At the r²SCAN+D3(BJ) level, tetragonal AgCu₅ [P4/mmm, #123] (under 5 GPa pressure) shows a density of states within about 0.2 eV of the Fermi energy of 0.277 states/eV per atom.